Simulation summary

We ran DFT-LDA on K2ScInCl6 in R-3 and found that its average volume per atom is 28 Å3/atom. When HfTi2Os3Al6 in Imm2 is calculated with MACE-MPA-0 (machine-learned potential) (remark: doubtful: it relaxed to a cell whose proportions differ from the given one's by over 8%), the formation enthalpy is -0.4 eV/atom. We ran GGA-PBEsol on GeGa2O4 in Ama2 (+2% (010) biaxial strain) and found that its theoretical Eg (direct) is 3.269 eV. When CSbO3 in R-3m is calculated with r2SCAN+D3(BJ)-ATM, the theoretical energy gap is 2.1 eV. We ran r2SCAN meta-GGA on AgCuGa2O4 in P-6m2 (at 1.5 GPa) and found that its theoretical Eg (direct) is 1.524 eV. We ran HSE06 hybrid DFT on La6MnZnN2 in I4/mmm and found that its density of states N(E) averaged over approximately EF ± 0.2 eV is 0.554 states/eV per atom, its spin polarization P close to the Fermi level is -35.10 % and its maximum local spin moment is 4.831 μB. When HfZr2Pt3Zn3 in Amm2 is calculated with HSE06 hybrid DFT, the formation enthalpy is -0.9 eV/atom. We ran HSE06 hybrid DFT on Ba2Au4AlGaGe2 in C222 and found that its density of states N(E) averaged over approximately EF ± 0.4 eV is 0.385 states/eV per atom and its excess enthalpy over a mechanical mixture of I-4m2 BaAu2GaGe and I-4m2 BaAu2AlGe is -1.120 meV/atom. When GaNbO4 in I-4m2 is calculated with GGA-PBEsol, the lowest zone-center optical phonon frequency (negative if imaginary) is 127.9 1/cm, the directionally averaged lattice thermal conductivity κL at 300 K is 6.575 W/(m·K), the basal-plane (⊥ c) lattice thermal conductivity at T = 300 K is 8.508 W/(m·K), the phonon thermal conductivity along the c-axis at 300 K is 2.710 W/(m·K), the κl,avg (300 K, no isotope scattering) is 6.583 W/(m·K) and the direction-averaged optical dielectric constant is 5.431. When TlAlSSe in Pm is calculated with r2SCAN+rVV10, the theoretical Eg (direct) is 0.412 eV. We ran GGA-PBEsol on SrCa5Se6 in C2/m and found that its hole effective mass mh* harmonically averaged over directions is 0.380 m₀, its polycrystalline shear modulus in the Voigt-Reuss-Hill approximation is 33.50 GPa, its Young's modulus (Voigt–Reuss–Hill average) is 82.36 GPa, its νH is 0.230, its longitudinal acoustic velocity (polycrystalline average) is 4.852 km s⁻¹ and its transverse sound velocity vt of the polycrystalline aggregate is 2.875 km s⁻¹. When Sc2O2Se in P-3m1 is calculated with PBEsol+SOC, the hole effective mass mh* harmonically averaged over directions is 0.429 m₀.